1. Zn₄CdS₂Se₃ in R3m: MACE-MPA-0+D3(BJ) (machine-learned potential) average volume per atom 22.6 Å^3/atom
2. Al₄Zn₂La₂SiGe in Amm2: HISS average volume per atom 19.6 Å^3/atom